First-principles data

Ru<sub>4</sub>As<sub>6</sub>BiP (Cm)
functional: LAK
remark: doubtful: it includes the strain energy of another functional's geometry
enthalpy of mixing ΔH<sub>mix</sub> from the Pm end members Ru<sub>2</sub>As<sub>3</sub>P and Ru<sub>2</sub>As<sub>3</sub>Bi: 14.62 meV per atom